Computed values

1. Cu(111) (clean surface), reaction CF3C2H4SH → C3H4F3S* + H* (by S-H scission), 0.88 nm² cell: rev-vdW-DF2//r²SCAN+rVV10 (remark: r2SCAN+rVV10 missed its lab check on barriers) activation energy from the adsorbed state 0.44 eV, ETS relative to the separated reactants -0.30 eV
2. TiN (100), bare, reaction Et2S → C2H5S* + C2H5* (Et2S = diethyl sulfide), 1.16 nm² cell: r²SCAN+rVV10 (remark: this method missed its lab check on barriers) activation energy from the adsorbed state 1.08 eV, ETS relative to the separated reactants 0.01 eV
3. clean Si(001)-(2×1) surface, reaction SiH3Cl(g) → SiH2Cl* + H* (dissociative adsorption) at neighbouring atoms of two dimers in one row (bare Ge and bare Ge), 2.36 nm² cell: rev-vdW-DF2//r²SCAN+rVV10 (remark: r2SCAN+rVV10 missed its lab check on barriers; a state with two lone dangling bonds may have a lower, spin-polarized form) activation barrier relative to the adsorbed state 0.50 eV, ETS relative to separated reactants 0.14 eV, reverse activation energy 1.20 eV, energetic span of the reaction path (largest rise from any state to a later one) 0.50 eV
4. bare alpha-Al₂O₃(0001), etch step (*Cl)2(*O)3AlCl → the surface without it + AlCl3(g) (AlCl3 leaving; once the site has reacted with 3 HCl), 1.37 nm² cell: ωB97M-V//r²SCAN+rVV10 (remark: not checked against measurements; the products lie above the transition state; the saddle covers only part of the step) forward activation energy 2.44 eV, Ea,overall (largest rise from any state to a later one, incl. desorption) 5.97 eV
5. a-Si₃N₄ with 4.3 NH₂/nm² and 4.3 NH/nm², reaction ZrCl4 → ZrCl3* + Cl*, 1.16 nm² cell: r²SCAN+rVV10 (remark: this method missed its lab check on barriers; its edge-sharing tetrahedra may be unusually reactive; one patch of a glass that a learned potential made; the slab has a lower form) activation energy from the adsorbed state 1.32 eV, ETS relative to the separated reactants -0.76 eV
6. biaxially strained Cl-covered Si(001)-(2×1), ε = −3.0%, reaction SiCl2(g) + Cl* → SiCl3* (insertion in a surface bond) at a surface Si atom, 2.22 nm² cell: rev-vdW-DF2//r²SCAN+rVV10 (remark: not checked against measurements) activation barrier relative to the adsorbed state 0.47 eV, ETS relative to separated reactants 0.20 eV, reverse activation energy 1.27 eV, energetic span of the reaction path (largest rise from any state to a later one) 0.47 eV
7. AlN(101̄0) with adsorbed OH (one per top Al) and H (one per top N), reaction O-H* + HfCl4 → O-HfCl3* + HCl (first ligand exchange), 0.93 nm² cell: RPBE//r²SCAN+rVV10 (remark: r2SCAN+rVV10 missed its lab check on barriers; a lower path may exist) activation barrier relative to the adsorbed state 0.98 eV, ETS relative to separated reactants 0.37 eV
8. a-As₂Se₃, reaction As-As + H2O → As-OH + H-As of one molecule with one As-As bond, at the bond with the lowest transition state found: PBE0-D3(BJ) on r²SCAN+rVV10 geometries (remark: barely checked against measurements; a learned potential made the glass; probably about 0.2 eV too low, to judge by coupled cluster on molecules; a higher saddle may lie on the way) activation energy relative to the molecule's lowest-energy state next to the bond 1.37 eV
9. InF3(01-12), ligand transfer F* + Hacac → acac* + HF, which hands acac to a top In atom (originally bonded to 6 F), 1.17 nm² cell: rev-vdW-DF2//r²SCAN+rVV10 (remark: r2SCAN+rVV10 missed its lab check on barriers; the barrier may be largely the molecule's release from another site) activation barrier relative to the adsorbed state 0.57 eV, transition state energy with respect to the separated reactants -0.36 eV, reverse reaction barrier with the products still adsorbed 0.23 eV
10. amorphous SiO₂ surface with 4.1 OH nm⁻², etch step (*O)3SiF + HCl(g) → (*O)2SiClF + *OH (HCl breaking the Si-O back bond), at a site where one Si atom starts bonded to F at 1.58, O at 1.60, O at 1.61, O at 1.63 Å, 1.45 nm² cell: ωB97M-V//r²SCAN+rVV10 (remark: r2SCAN+rVV10 missed its lab check on barriers; one patch of a glass that a learned potential made; one site of one small amorphous model; the reference surface relaxed to a lower form; the surface is metastable, as it has a lower form) activation barrier relative to the adsorbed state 1.34 eV, transition state energy with respect to the separated reactants 1.08 eV, reverse activation energy 1.75 eV
11. bare tetragonal W2N(001), of the β-Mo2N type, etch step Cl2(g) → Cl (on 1 W) + Cl (on 2 W) (Cl2 breaking its Cl-Cl bond), 1.46 nm² cell: r²SCAN+rVV10 (remark: not checked against measurements; no saddle was found; the surface is metastable, as it has a lower form) ETS − EIS 0.00 eV
12. clean Si₀.₂₅Ge₀.₇₅(001)-(2×1) surface, pseudomorphically strained to Si (−3.0% strain), reaction SiH2Cl2(g) → SiHCl2* + H* (dissociative adsorption) at the two atoms of one dimer (bare Si and bare Si), 2.36 nm² cell: r²SCAN+rVV10 (remark: this method missed its lab check on barriers; one random arrangement of the alloy) activation barrier relative to the adsorbed state 0.18 eV, ETS relative to separated reactants -0.20 eV, reverse activation energy 2.13 eV, energetic span of the reaction path (largest rise from any state to a later one) 0.18 eV
13. H-covered diamond(001)-2×1, reaction H* + H* → H2(g) (recombinative desorption) at the two atoms of one dimer (C-H and C-H), 1.01 nm² cell: rev-vdW-DF2//r²SCAN+rVV10 (remark: r2SCAN+rVV10 missed its lab check on barriers; a spin crossing wasn't calculated; its electronic state is in doubt; the saddle may be that of another motion) activation energy barrier (Ea) 4.67 eV, reverse activation barrier measured from the adsorbed final state 1.17 eV, Ea,overall incl. desorption (largest energy increase from any state to a later one) 4.67 eV
14. H-covered Si(001)-2×1, with one C atom just under the site, reaction GeH4(g) + H* → GeH3* + H2(g) (exchange with a surface group; the molecule's Ge atom gives one of its own H atoms to the leaving group, and takes the surface's) at a surface Si atom, 2.36 nm² cell: ωB97M-V//r²SCAN+rVV10 with a CCSD(T) cluster correction (remark: not checked against measurements) activation barrier relative to the adsorbed state 2.24 eV, ETS relative to separated reactants 1.97 eV, reverse activation barrier measured from the adsorbed final state 2.29 eV, Ea,overall incl. desorption (largest energy increase from any state to a later one) 2.24 eV
15. clean Ge(001)-(2×1) surface, εxx = εyy = +1.5%, reaction SiHCl3(g) → SiHCl2* + Cl* (dissociative adsorption; the two halves go to facing atoms of two dimer rows) at whichever two nearby dimer atoms give the lowest path (bare Ge and bare Ge), 2.64 nm² cell: RPBE//r²SCAN+rVV10 (remark: r2SCAN+rVV10 missed its lab check on barriers) activation barrier relative to the adsorbed state 0.22 eV, ETS relative to separated reactants 0.58 eV, reverse activation energy 1.01 eV, energetic span of the reaction path (largest rise from any state to a later one) 0.58 eV
16. clean Si(001)-2×1, reaction SiH3CH3(g) → SiH2CH3* + H* (dissociative adsorption; SiH2CH3 goes to the As atom and H to the Si atom) at the two atoms of one dimer (bare Si and bare As), 2.36 nm² cell: rev-vdW-DF2//r²SCAN+rVV10 (remark: r2SCAN+rVV10 missed its lab check on barriers) activation barrier relative to the adsorbed state 0.61 eV, ETS relative to separated reactants 0.13 eV, reverse activation energy 1.42 eV
17. clean (111) surface of Pt, reaction MoO2Cl* → MoO2* + Cl* (further dissociation; following MoO2Cl2 → MoO2Cl* + Cl*; the grafted Mo is bonded to three Pt of the surface), 1.07 nm² cell: rev-vdW-DF2//r²SCAN+rVV10 (remark: not checked against measurements; its electronic state is in doubt) activation energy barrier (Ea) 0.66 eV, reverse activation energy 0.11 eV
18. Ru(0001) (clean surface), reaction CH3S* → CH3* + S* at a full inhibitor layer of methanethiol (bound by MeSH → CH3S* + ½ H2; 6.3 per nm²), 1.57 nm² cell: rev-vdW-DF2//r²SCAN+rVV10 (remark: r2SCAN+rVV10 missed its lab check on layers' densities and losses) kinetic barrier 0.61 eV
19. a-HfO₂ with a surface OH coverage of 6.7 per nm², reaction PH2(tBu) → C4H10P* + H* (by P-H scission, with the H going to the surface's O; PH2(tBu) = (tert-butyl)phosphine), 1.19 nm² cell: optB88-vdW//r²SCAN+rVV10 (remark: r2SCAN+rVV10 missed its lab check on barriers; one patch of a glass that a learned potential made; other bonds change too) activation energy from the adsorbed state 1.18 eV, ETS relative to the separated reactants 0.10 eV
20. bare Mo(110), reaction [CH3O3S]* + MoCl5 → Cl* + [CH3O3S]MoCl4* at a full inhibitor layer of methanesulfonic acid (bound by MeSO3H → CH3SO3* + ½ H2; 5.9 per nm²), 1.54 nm² cell: rev-vdW-DF2//r²SCAN+rVV10 (remark: not checked against measurements; from a constrained structure, not a true saddle; includes a rearrangement of the surface; the adsorbed precursor is ionized, so this holds only at about one per cell; the top may be a constrained point on the way into the layer) activation energy from the adsorbed state 1.35 eV
21. bare Ir(111), reaction aniline → C6H6N* + H* (by C-H scission), 1.02 nm² cell: rev-vdW-DF2//r²SCAN+rVV10 (remark: r2SCAN+rVV10 missed its lab check on barriers) activation energy from the adsorbed state 1.31 eV, ETS relative to the separated reactants -1.10 eV
22. bare bixbyite In2O3(111), etch step HBr(g) → Br (on 3 In) + H (on 1 O) (HBr splitting its H-Br bond, starting over In and O), 1.78 nm² cell: r²SCAN+rVV10 (remark: not checked against measurements; no saddle was found) ETS − EIS 0.00 eV
23. a-MoO₃ with 4.1 OH/nm² (Mo native oxide model), reaction hexyne → C6H10* (in which its C bonds to the surface's O; hexyne = 3-hexyne), 1.46 nm² cell: rev-vdW-DF2//r²SCAN+rVV10 (remark: r2SCAN+rVV10 missed its lab check on barriers; one patch of a glass that a learned potential made; the path was followed in a higher electronic state) activation energy from the adsorbed state 0.95 eV, ETS relative to the separated reactants 0.45 eV
24. clean (001) surface of GaAs in the β2(2×4) structure, reaction GaCl3(g) → GaCl2* + Cl* (dissociative adsorption; GaCl2 goes to the Ga atom and Cl to the As atom) at a threefold atom at the trench's edge and the dimer atom that it bears (bare Ga and bare As), 2.55 nm² cell: ωB97M-V//r²SCAN+rVV10 (remark: r2SCAN+rVV10 missed its lab check on barriers; one fragment hasn't reached its own site) activation barrier relative to the adsorbed state 1.99 eV, ETS relative to separated reactants 0.31 eV